According to r2SCAN+rVV10, (1-ethyl-1,4-cyclohexadiene)(ethylbenzene)ruthenium adsorbed on (101)-oriented α-cristobalite SiO2 with surface Si–H species at an areal density of 4.9 nm⁻² (1.63 nm² supercell) has a closest H···Si contact, H of the molecule to Si of the surface of 2.95 angstrom, a maximum Ru-C bond elongation upon adsorption of 3 % and a net Bader charge on the adsorbed molecule of 0.00 e.
According to r2SCAN+rVV10, H2 adsorbed on Si(100)-(2×1), with one H on each dimer atom, carrying the product of Ru(PhEt)(Et-chd) → Ru(PhEt)* + Et-chd (1.18 nm² cell) (remark: the precursor's own reaction is doubtful) has a closest H···Si contact, H of the molecule to Si of the surface of 3.24 angstrom.